Computed values

GaNaCl3Br in P1; PBEsol; conduction-band effective mass: 0.57 mₑ
Cu3AuSn6 in R-3m; HISS; electronic DOS in a window of about ±0.2 eV centered on the Fermi energy: 0.348 states/eV per atom
Ag3Ga2 in C2/m; MACE-MPA-0 (machine-learned potential); formation energy from the elements: 0.06 eV/atom
AgLi2NaI4 in Ama2; PET-MAD-S 1.6+D3(BJ) (machine-learned potential); formation energy from the elements: -1.29 eV/atom